Simulation summary

compound  space group  method  result
Cu2HgSiTeS3  #8  r²SCANh  computed least direct gap 1.19 eV; computed band gap with spin-orbit coupling 1.15 eV; density 5.66 g/cm³; energy above competing phases 86 meV/atom
MgZn2BeO4  I-42m  r²SCAN, at 300 K with vibrations  volume at 300 K with vibrations by r2SCAN 10.45 Å³ per atom